{"compound": "Hf3Ti3CoSeS", "space_group": "P-6", "system": "+1.6% biaxial strain in the (0001) plane", "method": "HSE06", "calculated E_gap [eV]": 0.00}
{"compound": "V₂MoSe₄Te₂", "space_group": "P3m1, No. 156", "system": "in the unit cell of Ta₂MoSe₄Te₂", "method": "HSE06", "calculated E_gap [eV]": 0.00}
{"compound": "ZrGaNi₆", "space_group": "P4/mmm, No. 123", "method": "PBEsol", "calculated E_gap [eV]": 0.00}
{"compound": "Hg₂Zn₂Se₃Te", "space_group": "C2, No. 5", "method": "HSE06", "calculated E_gap [eV]": 0.95}